DFT results

Task: estimate the harmonic transition-state theory on RPBE//rev-vdW-DF2 result for the dissociation of adsorbed HCO into adsorbed CO and H on the Ni/Si-terminated NiSi(111) surface (remark: a much lower path may exist).
Answer: log10 of the rate constant of the forward reaction in s⁻¹ at 200 °C 2.2, log10 of the rate constant of the forward reaction in s⁻¹ at 300 °C 4.4, log10 of the rate constant of the forward reaction in s⁻¹ at 400 °C 5.9 and lg(k_rev/s⁻¹) at 300 °C, site-normalised, unit coverages 4.4

Task: estimate the LDA result for monoclinic (P21/c) ZrO2 with Gd on 6.25% and Ga on 6.25% of cation sites and compensating vacancies on 3.12% of O sites (fully relaxed, single Zr28Gd2Ga2O62 SQS).
Answer: εr^S (static, mean) 19.9, smallest principal component of the clamped static dielectric tensor 17.1, intermediate principal low-frequency dielectric constant at constant strain, ionic plus electronic 20.9 and largest principal static dielectric constant at fixed strain 21.8

Task: estimate the HSE06 result for carbon substituting for oxygen in hafnium(IV) oxide (Pca2_1) (charge +3, spin 1/2, on the O site with 4 Hf at a mean 2.18 Å, about C1 symmetry, nucleus: O with 1 C at 1.39 Å and 3 Hf at 2.15 to 2.44 Å, 1.39 Å from the atom with the most spin) (remark: the electron may be partly the host's own).
Answer: principal component of A(¹⁷O) with the smallest absolute value 4.77 MHz, principal component of A(¹⁷O) with the second-largest magnitude 6.18 MHz, principal component of A(¹⁷O) with the largest absolute value -42.7 MHz and core-polarization contribution to the ¹⁷O isotropic hyperfine coupling constant 11.6 MHz

Q: What does ωB97M-V//r2SCAN+rVV10 give for the reaction [C2H5O]* + Ru(tmm)(CO)3 → [C2H5O]Ru(tmm)(CO)2* + CO (Ru(tmm)(CO)3 = tricarbonyl(trimethylenemethane)ruthenium) at a full inhibitor layer of ethanol (bound by EtOH + OH* → C2H5O* + H2O; 5.4 per nm²) on amorphous Al2O3 with 7.2 OH per nm² (1.11 nm² cell) (remark: not checked against measurements; one patch of a glass that a learned potential made; the slab has a lower form)?
A: The TS energy relative to separated reactants is 1.30 eV, the surface reaction barrier starting from the adsorbed state is 1.95 eV, the reaction energy from the separated reactants to the adsorbed products is 1.07 eV and the overall reaction energy, separated reactants to separated products is 1.08 eV.